DFT results

monoclinic Li5AgCl6 in C2/m
functional: RPBE+D3
calculated largest spacing between adjacent energy levels near the Fermi level: 3.943 eV
calculated electronic gap between occupied and empty levels: 3.943 eV

ScIn5N6 in R3, O substituting for N (site 3 of 4), 1 in 12
functional: PBE
calculated largest spacing between adjacent energy levels near the Fermi level: 0.268 eV
calculated electronic gap between occupied and empty levels: 0.000 eV